{"formula": "cubic SrCl2", "case": "Hg_{Sr} center, 1 in 16", "xc": "PET-OMat-S (machine-learned potential)", "energy of substitution [eV]": 6.24}
{"formula": "Ge4SSe2Te", "sg": "Pm", "case": "I substituting for Se (site 1 of 2), 1 in 8", "xc": "PET-MAD-S 1.6 (machine-learned potential)", "remark": "doubtful: it includes the strain energy of another functional's geometry", "energy of substitution [eV]": 0.51}
{"formula": "ordered PbS0.75Se0.25", "sg": "No. 47", "case": "I_{Se} center, 1 in 4", "xc": "DFT-r2SCAN", "remark": "doubtful", "energy of substitution [eV]": 1.06}
{"formula": "InAlNSb", "sg": "No. 160", "case": "Si_{N} center, 1 in 7", "xc": "DFT-PBE", "remark": "doubtful: it includes the strain energy of another functional's geometry", "energy of substitution [eV]": 0.45}
{"formula": "ordered Sn0.25Ge0.75", "sg": "No. 186", "case": "In_{Ge} center (next to 3 Ge and 1 Sn), 1 in 24", "xc": "DFT-r2SCAN", "energy of substitution [eV]": 0.14}
{"formula": "SnGe4Si7", "sg": "No. 1", "case": "Sb_{Ge} center (site 1 of 4), 1 in 8", "xc": "DFT-r2SCAN", "remark": "doubtful", "energy of substitution [eV]": 1.01}
{"formula": "beta-TiBr3", "case": "Hf_{Ti} center, 1 in 6", "xc": "MACE-MPA-0 (machine-learned potential)", "remark": "doubtful: it includes the strain energy of another functional's geometry", "energy of substitution [eV]": -0.78}
{"formula": "ordered In0.8Ga0.2As", "sg": "No. 8", "case": "Hg_{In} center (site 4 of 4), 1 in 12", "xc": "PET-OMAD-S (machine-learned potential)", "energy of substitution [eV]": 1.01}
{"formula": "CGe2Si5", "sg": "No. 160", "case": "As_{Ge} center (site 2 of 2), 1 in 8", "xc": "WC", "remark": "doubtful: it includes the strain energy of another functional's geometry", "energy of substitution [eV]": 0.07}
{"formula": "Ag", "case": "Pd_{Ag} center, 1 in 27", "xc": "DFT-PBE", "remark": "doubtful: it includes the strain energy of another functional's geometry", "energy of substitution [eV]": -0.14}
{"formula": "stannite Cu2ZnGeSe4", "sg": "I-42m", "case": "Mg substituting for Cu, 1 in 8", "xc": "DFT-PBE", "energy of substitution [eV]": -1.35}
{"formula": "molybdenum platinum silicide (MoPt2Si3)", "sg": "No. 26", "case": "Al_{Si} center (next to 2 Mo, 4 Pt and 2 Si), 1 in 12", "xc": "DFT-PBE", "remark": "doubtful: it includes the strain energy of another functional's geometry", "energy of substitution [eV]": -0.22}